Calculated properties

vanadium(IV) sulfide [Pa-3] | r2SCAN meta-GGA | density: 3.719 g cm⁻³ | average nearest-neighbor distance: 2.256 Å | lattice constant a: 5.901 Å | ⟨d⟩ from the V site to its 6 NNs: 2.491 Å
MoCo5RhGa [Pmmm] | SevenNet-l3i5 (machine-learned potential) | bulk modulus B: 188 GPa
KC2N2I [C2/m] | HSE06 hybrid DFT | calculated band gap Eg: 5.63 eV
MgHgZnCdTe4 [Cm] | BEEF-vdW | mean atomic volume: 35.1 Å³/atom
Pd9Cd2In [P-3m1] | optPBE-vdW | average DOS within approximately ±0.4 eV of the Fermi level: 0.897 states/eV per atom | energy relative to the composition-weighted average of Pd3In and Pd3Cd in their Pm-3m forms: 0.921 meV/atom
W2SO5 [P4mm], (110) plane strained biaxially by +1.5% | r2SCAN meta-GGA (remark: without LO-TO splitting) | highest optical phonon frequency at Γ: 1044 cm-1
GeSi6C [P3m1] | PET-MAD-S 1.6 (machine-learned potential) (remark: without LO-TO splitting) | highest optical phonon frequency at Γ: 666 cm-1
CuAu-I-type MnPd | OFR2 (remark: not the ground state) | magnetic moment: 2.24 μ_B/atom
HfZrTa2Ge2 [I4mm], +1% [110] uniaxial strain | HSE06 hybrid DFT | mean atomic volume: 18.5 Å³/atom
GaAlInBP4 [Pm] | HSE06 hybrid DFT | calculated band gap Eg: 1.26 eV
Mg2ZnIn [Cmmm] | HSE06 hybrid DFT | calculated band gap Eg: 0.00 eV
YBi3O4Se2 [Amm2] | mBEEF | formation energy from the elements: -1.55 eV/atom